First-principles data

* Rh₂Th in P6₃/mmc, #194, conduction electrons: HSE06 + SOC S (300 K, doping 1e+18 cm⁻³) 1 uV/K, S (300 K, doping 1e+19 cm⁻³) 1 uV/K, S (300 K, doping 1e+20 cm⁻³) 0 uV/K, S (300 K, doping 1e+21 cm⁻³) -3 uV/K
* Ga₅W₂ in P4/mbm, #127: r²SCAN average frequency weighted by the W partial VDOS 136 cm-1, average frequency weighted by the Ga partial VDOS 157 cm-1
* Rh₅InS₈ in F4̄3m, #216: PBEsol+U ωLO,max 385 cm-1
* C22H24CuN4O4 in P-1: r²SCAN+rVV10 and HSE06 ωLO,max 3252 cm-1
* CuLaSe₂ in P2₁/c, #14: r²SCAN + SOC Seebeck coefficient S of the undoped material at 600 K -3 uV/K, Seebeck coefficient S of the undoped material at 900 K -33 uV/K
* Mg₂SrBaSi₂ in P4mm, #99: r²SCAN (remark: may be too low, without LO-TO splitting) phonon cutoff frequency 310 cm-1
* triclinic perovskite NiBiO₃: r²SCAN+U and PBEsol+U ωLO,max 576 cm-1
* WOBr₄ in I4, #79, T = 600 K: r²SCAN+rVV10 median group velocity of heat-carrying phonons along the direction of lowest thermal conductivity 1.0 km/s, median heat-carrier lifetime in the least thermally conductive direction 4.2 ps
* ZrCaO₃ in R3̄, #148, T = 300 K: r²SCAN median mean free path of heat-carrying phonons 66 nm, κ-weighted median phonon speed 3.6 km/s, median lifetime of heat-carrying phonons 16 ps
* Cs2Se3 in Cmc21: r²SCAN + SOC (remark: The undoped crystal's own electrons and holes change the coefficient by 10 μV/K or more up to 10¹⁹ per cm³ at 900 K, and the second set's often at heavier doping and lower temperature too. Those values, of which some even have their sign reversed, hang on the gap, and on giving electrons and holes the same relaxation time. r2SCAN usually makes a gap too narrow. HSE06 gives these bands a gap of 1.63 eV) Seebeck coefficient S of the undoped material at 600 K -785 uV/K, Seebeck coefficient S of the undoped material at 900 K -573 uV/K
* BeCd₃S₄ in I4̄2m, #121: r²SCAN average frequency weighted by the Cd partial VDOS 100 cm-1, average frequency weighted by the Be partial VDOS 448 cm-1, average frequency weighted by the S partial VDOS 258 cm-1
* SrNi2Fe(PO4)3 in Imma: r²SCAN+U Sr root mean square displacement (1D RMSD) at 0 K 0.042 angstrom, Ni root mean square displacement (1D RMSD) at 0 K 0.040 angstrom, Fe root mean square displacement (1D RMSD) at 0 K 0.038 angstrom, P root mean square displacement (1D RMSD) at 0 K 0.038 angstrom, O root mean square displacement (1D RMSD) at 0 K 0.055 angstrom
* Li2BeSiS4 in I-4: r²SCAN Li root mean square displacement (1D RMSD) at 0 K 0.092 angstrom, Be root mean square displacement (1D RMSD) at 0 K 0.070 angstrom, Si root mean square displacement (1D RMSD) at 0 K 0.048 angstrom, S root mean square displacement (1D RMSD) at 0 K 0.053 angstrom
* Sr₃LaC₂N₄F₅ in Cm, #8: r²SCAN elastic tensor component C44 36.1 GPa, elastic tensor component C55 34.9 GPa, elastic tensor component C66 18.9 GPa, elastic tensor component C15 0.6 GPa, elastic tensor component C25 5.9 GPa, elastic tensor component C35 1.3 GPa
* β-PbCsBr₃, conduction electrons: HSE06 + SOC S (900 K, doping 1e+18 cm⁻³) -450 uV/K, S (900 K, doping 1e+19 cm⁻³) -258 uV/K, S (900 K, doping 1e+20 cm⁻³) -110 uV/K
* Cu2MgF6 in Pnnm: r²SCAN phonon cutoff frequency 616 cm-1, highest zone-center longitudinal optical phonon frequency 616 cm-1, mean vibrational frequency 284 cm-1, Debye temperature from the mean phonon frequency 545 K, width of the widest forbidden frequency range between phonon bands 0 cm-1, zero-point energy correction 52.9 meV/atom
* BaAl4S7 in Pmn21, at 300 K: r²SCAN frequency below which phonons contribute 50% of κL 120 cm-1, frequency below which phonons contribute 90% of κL 358 cm-1
* Y₃LiSi₂O₈F₂ in C2/c, #15: HSE electronic dielectric constant 2.99, index of refraction 1.73, Δn 0.033, R (below Eg) 0.072, high-frequency polarizability α∞ 18.0 Å³ per formula unit
* MgSr₂SbAs in Cmc2₁, #36: r²SCAN and r²SCAN+rVV10 index of refraction for a-polarized light 2.843, index of refraction for b-polarized light 2.792, refractive index for light polarized along the c axis 2.842
* HfCaO₃ in R3̄, #148: r²SCAN phonon cutoff frequency 686 cm-1, highest zone-center longitudinal optical phonon frequency 686 cm-1, mean vibrational frequency 336 cm-1, Debye temperature from the mean phonon frequency 645 K, width of the widest forbidden frequency range between phonon bands 7 cm-1, zero-point energy correction 62.6 meV/atom
* MgS in R3m, #160: r²SCAN electronic dielectric constant 3.76, ionic dielectric constant ε_ion 2.52, index of refraction 1.94, Δn 0.011, R (below Eg) 0.102, high-frequency polarizability α∞ 5.19 Å³ per formula unit [experiment: MgS (Fm-3m): refractive index = 2.268 (at 589 nm, 298 K); MgS (rock salt, Fm-3m): electronic permittivity = 5.1]
* Al₂O₃ in Pbcn, #60, T = 600 K: r²SCAN median mean free path of heat-carrying phonons 10 nm, κ-weighted median phonon speed 5.7 km/s, median lifetime of heat-carrying phonons 1.6 ps
* B2 AlIr, conduction electrons: HSE06 + SOC S (900 K, doping 1e+18 cm⁻³) -8 uV/K, S (900 K, doping 1e+19 cm⁻³) -8 uV/K, S (900 K, doping 1e+20 cm⁻³) -9 uV/K, S (900 K, doping 1e+21 cm⁻³) -11 uV/K
* RhPtAgO₄ in Imma, #74, T = 600 K: r²SCAN lattice heat conductivity 3.3 W m⁻¹ K⁻¹, lattice thermal conductivity without isotope scattering 3.3 W m⁻¹ K⁻¹, polycrystalline lattice thermal conductivity (100 nm grain size) 2.8 W m⁻¹ K⁻¹, phonon thermal diffusivity 1.1 mm²/s, volumetric heat capacity at constant volume 3.05 MJ/(m³ K), anharmonic phonon linewidth as a percentage of phonon frequency (weighted by heat capacity) 2.6
* Bi₄Mg₅Sr in P3̄m1, #164: r²SCAN + SOC (remark: The undoped crystal's own electrons and holes change the coefficient by 10 μV/K or more up to 10¹⁹ per cm³ at 300 K, up to 10²⁰ at 600 K and up to 10²⁰ at 900 K, and the second set's often at heavier doping and lower temperature too. Those values, of which some even have their sign reversed, hang on the gap, and on giving electrons and holes the same relaxation time. r2SCAN usually makes a gap too narrow. HSE06 gives these bands no gap) σ/τ at zero doping and T = 300 K 0.52 ×10¹⁸ per Ω m s, σ/τ at zero doping and T = 600 K 2.7 ×10¹⁸ per Ω m s, σ/τ at zero doping and T = 900 K 5.9 ×10¹⁸ per Ω m s
* EuOHBr in C2/m, #12: r²SCAN H rms displacement from equilibrium along a, ⟨u_a²⟩^(1/2), at 298 K 0.147 angstrom, RMS atomic displacement (H, b axis, 298 K) 0.236 angstrom, rms vibrational amplitude of hydrogen in the c direction at 298 K 0.242 angstrom, Br rms displacement from equilibrium along a, ⟨u_a²⟩^(1/2), at 298 K 0.126 angstrom, RMS atomic displacement (Br, b axis, 298 K) 0.149 angstrom, rms vibrational amplitude of bromine in the c direction at 298 K 0.143 angstrom
* HfGeSe in P4/nmm: r²SCAN plasma frequency 2.7 eV, rms electron speed at EF 0.72 ×10⁶ m/s, total DOS at the Fermi level (both spins) 0.10 per eV per atom, λe-ph 0.11, electron–phonon transport coupling constant λtr 0.13, phonon energy at 50% of the integrated transport EPC strength λtr 20 meV
* beta-MoSi₂: r²SCAN Mo root mean square displacement (1D RMSD) at 298 K 0.046 angstrom, Si root mean square displacement (1D RMSD) at 298 K 0.061 angstrom
* SnTl₂O₃ in Pnma, #62: HSE06 + SOC Seebeck coefficient S of the undoped material at 900 K -290 uV/K
* Ga₃AgAs₂Se₂ in P4̄m2, #115: r²SCAN elastic tensor component C11 116 GPa, elastic tensor component C12 25.7 GPa, elastic tensor component C13 49.3 GPa, elastic tensor component C33 96.2 GPa, elastic tensor component C44 29.5 GPa, elastic tensor component C66 20.0 GPa
* Y₂BaF₈ in C2/m, #12: r²SCAN mean on-site force constant Φii of Ba 94 N/m, mean on-site force constant Φii of Y 267 N/m, mean on-site force constant Φii of F 98 N/m
* kotulskite (PdTe) in P6₃/mmc, #194, T = 300 K: r²SCAN median mean free path of heat-carrying phonons 5.4 nm, κ-weighted median phonon speed 1.6 km/s, median lifetime of heat-carrying phonons 2.6 ps